First-principles data

near-interfacial V_O in an amorphous La2O3/HfO2 bilayer, both layers amorphous, interface 1, depth 0.5 Å into a-La2O3, CN(Hf) = 1, CN(La) = 3 by HSE06 (remark: one site in one model; a lower structure may be missing; this method missed its lab check; includes rebonding) -> vertical level above valence band of amorphous La2O3 (charge +2 to +1) 4.62 eV, relaxation energy after the vertical transition (charge +2 to +1) 1.28 eV, vertical level above valence band of amorphous La2O3 (charge +1 to +2) 2.02 eV, relaxation energy after the vertical transition (charge +1 to +2) 1.32 eV, mass-weighted displacement ΔQ between the charge states (+2/+1) 7.1 amu^½ Å